Simulation summary

crystal	functional	remark	minimum bond length from adsorbed-species titanium to surface silicon [angstrom]	shortest titanium-titanium bond from adsorbate to surface [angstrom]	minimum bond length from adsorbed-species iodine to surface titanium [angstrom]	minimum bond length from adsorbed-species iodine to surface silicon [angstrom]	d_max(Ti-I) within the adsorbate [angstrom]
TiI4* on Si-terminated TiSi2(021) (C49 phase, cell with a < c < b)	rev-vdW-DF2	the surface itself rearranges	2.48	3.33	2.92	2.73	2.86